{"formula": "Hf₃SiO₈", "sg": "I4̄2m, no. 121", "xc": "vdW-DF2", "computed band gap [eV]": 4.49}